Simulation summary

FeNiGe2 (Pmc21), ε_biax = -2.25% in the (001) plane, all other strains zero by GGA-PBE → average nearest-neighbor distance 2.335 Å, minimum distance from Ge to its nearest neighbors 2.331 Å, maximum distance from Ge to its first-shell neighbors 2.774 Å
RbNaSe (Cmcm) by GGA-PBE → formation enthalpy -0.92 eV/atom